DFT results

When Cl₅FNa₂Tc (space group I4mm, No. 107) is calculated with DFT-PBEsol, the volume is 22 Å^3/atom.

We ran hybrid DFT (HSE06) on Nb₃Ru₅Ti₂ (space group P4/mmm, No. 123) (at 10 GPa) and found that its volume is 14 Å^3/atom.